Relaxed structures from a DFT study of In on Hf's site near the interface of amorphous HfO2 on amorphous In3GaZn2O8

They can include metastable forms and reference structures, such as a clean host or a free molecule. Learned potentials proposed many of the starting structures, and made any amorphous part.

A periodic cell (Ga10Hf39In31O160Zn20, charge +1), relaxed in r2SCAN:
260
Lattice="11 0 0 0 11 0 0 0 26.6804" pbc="T T T"
O 4.447 5.649 0.302
In 1.73 9.229 0.288
O 5.005 0.042 0.51
Ga 0.838 4.094 0.748
O 3.498 8.23 0.7
In 9.635 1.845 0.965
Zn 5.183 1.927 1.014
O 10.517 5.403 0.976
O 0.372 7.792 1.135
O 7.423 9.69 1.448
O 7.028 5.259 1.519
Zn 6.901 7.401 1.532
O 8.831 7.355 1.648
In 9.638 9.402 1.816
O 0.596 2.606 1.895
O 0.711 10.224 1.904
In 1.911 0.967 1.973
O 1.966 5.064 1.966
In 4.83 9.524 1.961
In 3.687 6.478 2.061
Zn 7.226 0.401 2.355
O 3.62 2.19 2.353
In 8.912 5.258 2.405
Ga 0.752 6.461 2.423
O 9.231 0.409 2.475
O 6.441 2.259 2.536
Zn 5.958 4.097 2.592
O 9.167 3.187 2.785
O 5.367 7.625 2.766
O 3.127 10.437 2.933
O 2.152 7.373 3.241
Zn 3.038 3.796 3.278
O 4.598 5.038 3.49
O 5.777 10.695 3.544
O 10.534 5.949 3.702
In 1.547 9.261 3.72
Zn 4.269 0.905 3.803
O 10.271 9.099 3.9
Zn 7.789 2.442 4.002
In 0.009 3.371 4.009
O 0.694 1.276 4.262
O 7.894 5.625 4.266
In 9.95 0.129 4.536
In 5.748 6.599 4.692
In 9.241 7.387 4.695
O 1.873 3.948 4.773
O 7.276 8.107 4.839
O 8.004 0.686 4.947
In 6.631 9.943 5.341
O 3.5 1.346 5.463
O 9.785 3.651 5.646
O 7.045 3.1 5.689
O 3.824 6.92 5.685
O 1.842 9.292 5.771
Ga 8.078 4.657 5.882
In 1.544 1.173 6.236
In 2.606 5.263 6.224
O 4.738 9.709 6.334
O 6.308 5.519 6.377
O 10.666 0.05 6.528
Ga 3.348 8.472 6.547
O 9.88 7.962 6.572
Ga 4.253 0.42 6.887
Zn 5.489 3.593 6.887
In 7.62 1.431 6.984
Zn 0.316 9.178 6.995
O 7.46 10.356 7.212
O 5.556 1.576 7.414
O 3.812 4.234 7.51
O 8.82 5.323 7.459
O 1.003 5.545 7.461
In 10.574 3.987 7.678
O 2.728 0.309 7.884
O 0.855 2.272 7.924
Ga 9.135 7.064 7.956
O 9.078 2.335 8.091
Zn 6.349 6.071 8.187
O 2.841 8.098 8.284
In 10.316 0.586 8.573
O 6.327 4.084 8.804
O 7.525 7.564 8.757
O 0.499 9.768 8.872
Zn 1.457 6.726 8.973
In 7.022 9.684 9.106
O 10.412 7.029 9.289
Zn 5.404 1.313 9.429
Zn 2.121 1.96 9.367
In 2.637 9.819 9.519
In 4.304 4.464 9.568
O 4.96 10.381 9.594
O 7.278 1.199 9.694
O 9.053 10.035 9.735
In 8.011 3.368 9.758
O 10.044 4.252 9.804
O 5.264 6.432 9.826
O 3.979 2.447 9.893
O 2.635 5.648 10.237
Ga 10.511 8.803 10.267
O 10.429 1.21 10.526
O 2.304 0.469 10.742
O 1.327 8.008 10.724
Ga 9.8 5.919 10.787
In 7 7.071 11.014
In 3.739 7.216 11.073
O 1.646 2.971 11.201
O 8.002 5.269 11.166
O 6.64 9.101 11.175
In 8.523 0.572 11.25
O 9.164 7.671 11.336
In 10.598 3.044 11.592
O 3.527 9.166 11.599
Ga 5.138 10.132 11.567
O 8.485 2.699 11.768
Zn 0.758 0.395 11.859
In 3.554 1.926 11.942
O 4.046 4.082 12.093
In 2.021 4.801 12.118
O 10.805 9.701 12.088
O 5.429 0.896 12.227
O 10.861 5.252 12.192
O 5.362 6.779 12.53
In 1.336 8.351 12.801
Zn 8.067 4.23 12.903
O 8.069 10.711 13.049
In 9.124 8.805 13.106
O 10.8 1.525 13.161
O 2.555 6.591 13.23
Ga 4.982 5.114 13.252
O 2.596 1.002 13.583
O 5.192 9.855 13.663
O 6.407 4.121 13.784
O 10.698 7.519 13.901
O 1.216 3.94 13.971
O 7.706 7.692 14.047
Zn 5.854 8.05 13.98
Hf 6.356 0.417 14.208
Zn 3.372 10.367 14.339
O 9.193 4.622 14.43
Hf 10.974 5.603 14.396
Zn 9.748 0.747 14.674
Hf 1.161 2.044 14.694
O 2.222 8.776 14.704
O 4.327 5.299 15
O 5.21 1.947 15.068
Hf 3.135 6.973 15.345
O 8.064 0.429 15.413
O 0.458 10.964 15.376
Zn 8.288 6.723 15.548
O 10.409 2.446 15.69
O 4.885 7.978 15.669
Hf 5.839 3.902 15.75
O 1.481 5.915 15.871
O 2.447 2.408 16.229
O 5.817 10.752 16.15
O 9.99 5.965 16.292
O 3.091 10.738 16.297
O 7.49 2.802 16.393
O 6.996 5.432 16.389
Hf 9.238 3.896 16.457
Hf 1.335 9.747 16.635
Hf 4.328 1.23 16.804
O 7.636 7.959 17.024
Hf 5.81 8.946 17.19
Hf 7.791 0.924 17.331
O 4.683 3.421 17.329
O 2.534 7.823 17.31
O 10.808 8.295 17.363
O 0.095 4.108 17.634
Hf 0.633 6.422 17.686
O 9.499 10.686 17.661
Hf 1.96 3.31 17.922
O 5.912 1.262 18.267
O 9.212 2.049 18.339
O 8.603 4.621 18.282
Hf 9.037 8.806 18.309
Hf 7.062 6.022 18.354
O 5.306 7.362 18.402
O 4.493 9.868 18.548
O 7.233 10.038 18.507
O 1.282 10.656 18.465
O 3.345 1.895 18.654
O 2.181 5.167 18.723
O 0.856 2.112 19.142
Hf 10.466 0.542 19.262
Hf 3.556 8.104 19.257
Hf 5.212 2.982 19.38
O 6.006 4.795 19.387
Hf 10.015 3.659 19.488
O 10.661 5.845 19.535
O 8.349 7.184 19.459
O 1.446 7.685 19.681
Hf 2.531 0.602 20.015
O 10 9.474 19.998
Hf 5.95 10.716 20.049
O 6.836 2.37 20.39
Hf 1.521 5.774 20.648
O 3.614 6.583 20.627
O 4.525 1.012 20.697
O 2.754 9.631 20.67
O 9.828 1.92 20.823
O 8.737 4.465 20.875
O 0.691 0.149 20.998
O 0.533 3.98 21.029
O 5.194 9.1 20.988
Hf 9.313 6.367 21.147
O 4.39 3.674 21.153
Hf 0.711 9.046 21.151
O 7.415 10.724 21.38
O 2.353 1.918 21.605
Hf 7.301 3.451 21.895
O 0.139 7.016 21.869
Hf 0.433 2.127 22.039
O 7.959 7.625 22.021
Hf 4.402 5.525 22.188
O 6.436 5.239 22.357
O 2.272 5.665 22.545
Hf 3.914 9.155 22.536
Hf 4.116 2.131 22.636
Hf 8.204 9.501 22.632
O 1.958 8.621 22.792
O 10.201 9.413 22.788
O 4.096 0.043 23.135
O 6.106 2.205 23.143
O 9.053 5.631 23.109
O 4.711 7.37 23.262
O 8.673 2.623 23.35
O 4.035 4.061 23.587
O 0.656 0.651 23.729
O 0.518 3.195 23.766
Hf 7.362 6.534 23.779
Hf 1.439 6.956 23.835
O 7.357 8.552 24.294
O 8.553 10.896 24.266
O 8.056 3.501 24.438
In 9.999 4.426 24.54
O 3.245 1.89 24.614
Hf 7.337 1.525 24.686
Hf 10.521 10.26 24.671
O 6.064 0.005 24.913
O 5.776 5.798 24.909
O 3.719 9.164 24.86
O 0.048 6.131 25.015
O 2.845 6.245 25.076
O 0.669 8.642 25.228
Hf 4.043 0.085 25.276
Hf 1.148 1.903 25.279
Hf 3.886 4.237 25.545
Hf 4.499 7.357 25.533
O 8.372 6.067 25.631
Hf 7.278 9.769 26.075
O 10.774 0.608 26.183
O 5.523 3.127 26.174
O 10.556 3.178 26.195
O 9.291 9.123 26.228
O 2.171 3.512 26.283
Zn 6.652 4.917 26.387
Hf 9.97 7.109 26.434
O 2.333 0.306 26.498
O 7.869 1.157 26.607
O 6.072 8.21 26.572

A periodic cell (Ga10Hf39In31O160Zn20, net moment 1 μB), relaxed in r2SCAN:
260
Lattice="11 0 0 0 11 0 0 0 26.6804" pbc="T T T"
O 4.441 5.635 0.291
In 1.736 9.229 0.301
O 5.02 0.011 0.498
Ga 0.832 4.082 0.745
O 3.503 8.215 0.695
In 9.625 1.832 0.961
Zn 5.181 1.904 1.007
O 10.511 5.39 0.958
O 0.383 7.769 1.123
O 7.431 9.669 1.45
O 7.013 5.248 1.517
Zn 6.906 7.406 1.534
O 8.837 7.342 1.636
In 9.659 9.384 1.829
O 0.576 2.595 1.876
O 0.728 10.194 1.922
In 1.883 0.957 2.046
O 1.962 5.039 1.978
In 4.82 9.513 1.978
In 3.695 6.453 2.06
O 3.611 2.182 2.339
Zn 7.245 0.362 2.395
In 8.905 5.248 2.389
Ga 0.76 6.451 2.422
O 9.245 0.391 2.473
O 6.416 2.22 2.546
Zn 5.962 4.072 2.604
O 9.149 3.177 2.77
O 5.37 7.609 2.765
O 3.137 10.425 2.969
O 2.167 7.349 3.245
Zn 3.035 3.775 3.305
O 4.592 5.02 3.497
O 5.792 10.66 3.563
O 10.547 5.904 3.696
Zn 4.321 0.924 3.776
In 1.584 9.231 3.787
O 10.302 9.074 3.913
Zn 7.795 2.413 3.991
In 10.992 3.401 3.996
O 0.718 1.291 4.232
O 7.899 5.614 4.252
In 9.989 0.116 4.545
In 5.753 6.581 4.693
In 9.258 7.369 4.707
O 1.878 3.871 4.831
O 8.032 0.662 4.944
O 7.283 8.077 4.872
O 3.545 1.374 5.433
In 6.654 9.92 5.368
O 7.052 3.077 5.672
O 9.787 3.66 5.66
O 3.862 6.888 5.761
O 1.885 9.158 5.849
Ga 8.078 4.643 5.865
In 1.575 1.347 6.209
In 2.616 5.238 6.241
O 6.305 5.469 6.363
O 4.759 9.699 6.384
O 10.745 0.098 6.535
O 9.881 8.006 6.575
Ga 3.409 8.428 6.644
Ga 4.265 0.43 6.854
Zn 5.487 3.568 6.868
In 7.643 1.43 6.97
Zn 0.327 9.212 6.998
O 7.498 10.358 7.23
O 5.577 1.561 7.423
O 8.801 5.364 7.442
O 3.803 4.174 7.52
O 0.997 5.577 7.451
In 10.549 4.024 7.689
O 2.728 0.383 7.836
O 0.862 2.343 7.941
Ga 9.119 7.111 7.946
O 9.079 2.335 8.107
Zn 6.442 6.035 8.162
O 2.979 8.097 8.457
In 10.348 0.603 8.577
O 6.355 4.047 8.794
O 7.521 7.594 8.761
O 0.544 9.763 8.897
Zn 1.386 6.695 8.995
In 7.044 9.719 9.129
O 10.38 7.04 9.286
Zn 5.415 1.321 9.428
Zn 2.104 2.077 9.403
In 2.657 9.977 9.462
In 4.348 4.446 9.562
O 4.924 10.399 9.61
O 7.282 1.156 9.728
In 8.022 3.348 9.779
O 10.034 4.269 9.815
O 5.325 6.392 9.763
O 9.091 10.042 9.751
O 3.994 2.449 9.919
O 2.668 5.637 10.189
Ga 10.527 8.797 10.287
O 10.448 1.243 10.53
In 3.728 7.378 10.638
O 2.293 0.54 10.753
Ga 9.783 5.935 10.798
O 1.276 7.882 10.765
In 6.978 7.08 11.045
O 1.645 3.027 11.2
O 7.986 5.28 11.176
O 6.594 9.106 11.16
In 8.564 0.576 11.272
O 9.147 7.684 11.345
In 10.608 3.073 11.633
O 3.466 9.168 11.582
Ga 5.096 10.138 11.583
O 8.492 2.706 11.791
Zn 0.757 0.397 11.871
In 3.552 1.958 11.969
O 4.033 4.092 12.11
In 2.036 4.869 12.086
O 10.83 9.695 12.087
O 5.415 0.903 12.241
O 10.858 5.271 12.192
O 5.234 6.827 12.459
In 1.363 8.34 12.807
Zn 8.098 4.263 12.918
O 8.062 10.693 13.049
In 9.125 8.799 13.121
O 10.781 1.513 13.168
Ga 4.979 5.167 13.218
O 2.253 6.485 13.462
O 2.586 1.001 13.587
O 5.165 9.854 13.646
O 6.413 4.182 13.758
O 1.197 3.908 13.947
Zn 5.799 8.031 13.939
O 10.674 7.57 13.95
O 7.66 7.663 13.996
Hf 6.347 0.41 14.196
O 9.249 4.657 14.421
Hf 0.065 5.65 14.4
Zn 3.363 10.37 14.356
Zn 9.744 0.739 14.694
Hf 1.151 2.05 14.693
O 2.234 8.777 14.727
O 5.224 1.964 15.046
O 4.34 5.321 14.985
O 8.051 0.426 15.414
Hf 3.109 6.951 15.388
O 0.445 10.952 15.378
Zn 8.308 6.73 15.506
O 10.401 2.437 15.707
Hf 5.851 3.921 15.719
O 4.872 7.977 15.657
O 1.511 5.83 15.973
O 5.786 10.753 16.126
O 2.448 2.429 16.219
O 10.015 5.993 16.292
O 3.075 10.767 16.305
O 7.506 2.818 16.373
Hf 9.253 3.926 16.434
O 7.018 5.441 16.367
Hf 1.333 9.748 16.635
Hf 4.324 1.258 16.783
O 7.639 7.968 16.997
Hf 5.802 8.944 17.163
Hf 7.79 0.944 17.328
O 4.703 3.431 17.304
O 2.523 7.827 17.326
O 10.806 8.309 17.375
O 0.071 4.104 17.649
Hf 0.621 6.435 17.718
O 9.493 10.696 17.657
Hf 1.939 3.322 17.912
O 5.904 1.268 18.248
O 8.601 4.625 18.27
Hf 7.069 6.027 18.333
Hf 9.025 8.816 18.298
O 9.193 2.043 18.364
O 5.308 7.366 18.389
O 4.489 9.866 18.529
O 7.224 10.045 18.489
O 1.273 10.662 18.466
O 3.341 1.92 18.644
O 2.174 5.152 18.752
O 0.849 2.113 19.142
Hf 10.457 0.543 19.266
Hf 3.57 8.109 19.275
Hf 5.212 2.993 19.363
O 6.004 4.804 19.364
O 8.348 7.189 19.446
Hf 9.999 3.656 19.492
O 10.652 5.845 19.545
O 1.446 7.681 19.689
Hf 2.52 0.615 20.001
O 9.989 9.481 19.995
Hf 5.927 10.703 20.025
O 6.834 2.375 20.37
O 3.614 6.575 20.632
O 4.516 1.005 20.681
Hf 1.514 5.769 20.661
O 2.741 9.643 20.663
O 9.82 1.917 20.834
O 8.717 4.47 20.866
O 5.155 9.071 20.944
O 0.686 0.153 20.998
O 0.515 3.981 21.038
Hf 9.305 6.367 21.149
Hf 0.705 9.05 21.148
O 4.416 3.672 21.154
O 7.372 10.699 21.378
O 2.35 1.929 21.595
Hf 7.28 3.452 21.885
O 0.131 7.016 21.871
Hf 0.429 2.124 22.044
O 7.953 7.626 22.014
Hf 4.401 5.526 22.197
O 6.434 5.246 22.353
Hf 3.908 9.151 22.53
Hf 4.112 2.124 22.631
O 2.269 5.663 22.55
Hf 8.206 9.501 22.627
O 1.959 8.617 22.783
O 10.206 9.41 22.78
O 4.091 0.037 23.124
O 6.102 2.196 23.129
O 9.047 5.629 23.105
O 8.663 2.631 23.334
O 4.719 7.372 23.254
O 4.029 4.052 23.58
O 0.658 0.645 23.729
O 0.52 3.187 23.767
Hf 7.36 6.537 23.782
Hf 1.435 6.958 23.842
O 8.562 10.9 24.246
O 7.365 8.556 24.284
O 8.043 3.498 24.434
In 9.993 4.415 24.535
O 3.249 1.884 24.61
Hf 7.336 1.515 24.674
Hf 10.523 10.25 24.672
O 3.722 9.155 24.848
O 5.771 5.79 24.901
O 6.064 10.996 24.895
O 0.039 6.125 25.002
O 2.844 6.243 25.068
O 0.679 8.637 25.225
Hf 4.041 0.075 25.276
Hf 1.149 1.887 25.29
Hf 3.884 4.221 25.541
Hf 4.498 7.353 25.537
O 8.367 6.065 25.624
Hf 7.276 9.773 26.084
O 10.774 0.589 26.182
O 5.518 3.11 26.164
O 10.547 3.159 26.18
O 9.29 9.115 26.216
O 2.161 3.516 26.268
Zn 6.641 4.909 26.386
Hf 9.968 7.103 26.429
O 2.336 0.299 26.492
O 7.865 1.129 26.588
O 6.083 8.195 26.554

A periodic cell (Ga10Hf39In31O160Zn20, net moment 1 μB), relaxed in r2SCAN:
260
Lattice="11 0 0 0 11 0 0 0 26.6804" pbc="T T T"
O 7.917 0.918 0.012
O 5.22 3.337 0.029
O 4.332 5.839 0.345
In 1.697 9.289 0.27
O 5.085 10.976 0.516
Ga 0.82 4.101 0.726
O 3.445 8.303 0.737
In 9.623 1.859 0.939
O 10.466 5.411 0.917
Zn 4.934 1.788 1.104
O 0.355 7.823 1.143
O 7.015 5.413 1.399
Zn 6.916 7.465 1.46
O 7.418 9.631 1.49
O 8.841 7.376 1.692
In 9.639 9.401 1.791
O 0.559 2.655 1.944
O 0.69 10.235 1.928
Zn 5.726 4.109 1.969
O 1.916 5.082 1.963
In 4.794 9.516 1.981
Zn 7.18 0.469 2.108
In 1.826 0.981 2.05
In 3.62 6.546 2.13
In 8.844 5.244 2.367
Ga 0.691 6.463 2.396
O 9.191 0.406 2.454
O 3.518 2.154 2.464
O 6.391 2.272 2.45
O 9.099 3.188 2.786
O 5.364 7.639 2.769
O 3.104 10.425 2.983
Zn 3.03 3.84 3.29
O 4.634 5.001 3.339
O 2.067 7.351 3.304
O 5.791 10.74 3.482
O 10.489 5.904 3.671
In 1.503 9.259 3.729
Zn 4.244 0.87 3.851
Zn 7.612 2.45 3.936
O 10.245 9.116 3.908
In 10.977 3.414 3.984
O 0.67 1.277 4.255
O 7.89 5.622 4.275
In 9.9 0.161 4.504
In 5.776 6.513 4.611
In 9.216 7.389 4.651
O 1.853 3.964 4.782
O 7.962 0.708 4.939
O 7.25 8.081 4.87
In 6.625 9.945 5.279
O 3.485 1.363 5.497
O 3.836 6.9 5.641
O 7.048 3.094 5.704
O 9.803 3.66 5.662
O 1.839 9.304 5.775
Ga 8.105 4.633 5.867
In 1.523 1.141 6.224
In 2.605 5.268 6.217
O 4.726 9.724 6.285
O 6.282 5.484 6.369
O 10.633 0.042 6.508
O 9.89 7.915 6.543
Ga 3.358 8.459 6.504
Ga 4.248 0.415 6.9
Zn 5.5 3.592 6.874
In 7.624 1.412 6.969
Zn 0.293 9.168 6.968
O 7.425 10.341 7.188
O 5.553 1.585 7.412
O 3.83 4.238 7.503
O 8.797 5.301 7.47
O 1.019 5.522 7.483
In 10.579 3.971 7.683
O 2.722 0.294 7.894
O 0.851 2.248 7.918
Ga 9.14 7.044 7.938
O 9.074 2.32 8.086
Zn 6.358 6.058 8.178
O 2.856 8.081 8.246
In 10.315 0.574 8.564
O 7.53 7.548 8.743
O 6.328 4.074 8.805
O 0.492 9.752 8.848
Zn 1.476 6.726 8.974
In 7.019 9.665 9.086
O 10.412 7.012 9.28
Zn 5.412 1.302 9.428
Zn 2.129 1.924 9.352
In 2.637 9.783 9.509
In 4.313 4.454 9.574
O 4.967 10.371 9.582
O 7.282 1.188 9.692
O 9.049 10.02 9.72
In 8.015 3.352 9.754
O 10.049 4.23 9.801
O 5.274 6.421 9.83
O 3.981 2.434 9.881
O 2.647 5.642 10.234
Ga 10.509 8.791 10.249
O 10.43 1.19 10.521
O 2.311 0.441 10.731
O 1.341 8.016 10.692
Ga 9.805 5.899 10.78
In 7.013 7.056 11.008
In 3.763 7.185 11.117
In 8.524 0.551 11.247
O 1.653 2.951 11.189
O 8.008 5.249 11.166
O 6.645 9.088 11.16
O 9.168 7.654 11.33
In 10.604 3.022 11.598
O 3.546 9.149 11.593
Ga 5.15 10.121 11.565
O 8.49 2.68 11.766
Zn 0.769 0.378 11.851
In 3.56 1.911 11.929
O 4.064 4.073 12.079
In 2.031 4.781 12.11
O 10.812 9.683 12.069
O 5.436 0.885 12.22
O 10.871 5.231 12.178
O 5.403 6.76 12.544
In 1.355 8.342 12.781
Zn 8.057 4.204 12.907
O 8.075 10.688 13.043
In 9.141 8.788 13.105
O 10.821 1.5 13.156
O 2.598 6.588 13.176
Ga 4.989 5.097 13.262
O 2.61 0.984 13.563
O 5.217 9.851 13.673
O 6.402 4.09 13.797
O 10.722 7.497 13.871
O 1.234 3.922 13.961
Zn 5.88 8.043 13.992
O 7.732 7.686 14.066
Hf 6.367 0.421 14.224
Zn 3.389 10.363 14.338
O 9.208 4.582 14.414
Hf 10.981 5.584 14.387
Zn 9.786 0.711 14.684
Hf 1.192 2.023 14.697
O 2.252 8.764 14.67
O 4.318 5.294 14.997
O 5.203 1.927 15.092
O 8.084 0.44 15.399
Hf 3.147 6.99 15.351
O 0.49 10.937 15.38
Zn 8.293 6.708 15.573
O 10.44 2.421 15.665
O 4.907 7.975 15.676
Hf 5.822 3.896 15.775
O 1.494 5.918 15.837
O 2.469 2.374 16.23
O 5.863 10.763 16.181
O 10.005 5.949 16.26
O 3.122 10.72 16.286
O 7.487 2.806 16.378
Hf 9.263 3.858 16.441
O 6.949 5.454 16.384
Hf 1.373 9.734 16.674
Hf 4.35 1.203 16.855
O 7.652 7.944 17.048
Hf 5.824 8.937 17.208
Hf 7.802 0.922 17.327
O 4.658 3.408 17.346
O 2.521 7.832 17.289
O 10.811 8.29 17.376
O 0.155 4.115 17.595
Hf 0.656 6.417 17.67
O 9.492 10.688 17.663
Hf 2.042 3.321 17.917
O 9.258 2.091 18.232
O 8.633 4.651 18.221
O 5.961 1.282 18.324
Hf 9.053 8.809 18.34
Hf 7.087 6.024 18.353
O 5.314 7.393 18.432
O 4.499 9.91 18.525
O 7.236 10.028 18.522
O 1.307 10.664 18.473
O 3.38 1.878 18.68
O 2.201 5.191 18.722
O 0.919 2.131 19.116
Hf 10.502 0.57 19.229
O 5.976 4.824 19.34
Hf 10.065 3.681 19.442
Hf 3.602 8.147 19.359
Hf 5.249 3.004 19.457
O 10.688 5.87 19.514
O 8.357 7.19 19.495
O 1.486 7.719 19.732
O 10.018 9.49 20.001
Hf 5.917 10.708 20.038
Hf 2.521 0.669 20.092
O 6.835 2.468 20.524
Hf 1.529 5.777 20.648
O 4.538 1.044 20.734
O 9.85 1.941 20.687
O 8.736 4.504 20.742
O 3.622 6.596 20.671
O 2.736 9.698 20.729
O 5.111 9.05 20.915
O 0.655 0.177 21.004
O 0.512 3.982 21.034
O 4.274 3.695 21.148
Hf 9.295 6.354 21.168
Hf 0.712 9.074 21.189
O 7.361 10.699 21.375
O 2.321 1.907 21.723
O 0.108 6.984 21.888
Hf 7.51 3.504 22.018
Hf 0.338 2.131 22.093
O 8.02 7.65 22.075
Hf 4.383 5.489 22.228
O 6.388 5.218 22.369
O 2.252 5.633 22.55
Hf 3.917 9.131 22.579
Hf 4.163 2.157 22.666
Hf 8.22 9.556 22.653
O 1.97 8.562 22.817
O 10.231 9.408 22.797
O 4.2 0.028 23.117
O 8.796 5.411 23.093
O 8.889 2.527 23.219
O 6.193 2.38 23.282
O 4.818 7.373 23.272
O 0.658 0.634 23.742
O 4.05 4.053 23.658
O 0.574 3.197 23.797
Hf 7.22 6.626 23.761
Hf 1.35 6.877 23.83
O 7.222 8.703 24.229
O 8.621 10.903 24.286
In 9.8 4.182 24.514
O 3.276 1.839 24.598
Hf 7.561 1.724 24.657
Hf 10.531 10.251 24.693
O 3.73 9.193 24.848
O 6.135 0.229 24.935
O 10.911 5.983 24.913
O 5.731 5.798 24.998
O 2.813 6.304 25.058
Hf 4.133 0.101 25.256
Hf 1.216 1.893 25.276
O 0.602 8.526 25.25
O 8.017 3.478 25.53
O 8.296 6.441 25.537
Hf 3.873 4.376 25.632
Hf 4.486 7.407 25.601
Hf 7.292 9.891 26.03
O 10.862 0.558 26.216
O 10.648 3.1 26.214
Zn 6.976 4.895 26.226
O 9.289 9.156 26.235
O 2.192 3.533 26.297
Hf 10.007 7.113 26.345
O 2.417 0.322 26.546
O 6.045 8.319 26.567
